With PBEsol, we obtain for a (100) slab of Au2In2La [I4/mmm] (thickness t = 6.5 Å) a work function of 3.92 eV.

Calculations on a (010) slab of FeSiTi [Pnma] (thickness t = 9.7 Å) with LDA (remark: doubtful) yield a work function of 4.86 eV.

With r²SCAN+SOC, we obtain for a (010) slab of GaMgPd [Pnma] (thickness t = 8.3 Å) a work function of 4.18 eV.

With HSE06, we obtain for the (110) surface of MgZr2Rh [P4mm] (4.6 Å film) a work function of 3.56 eV.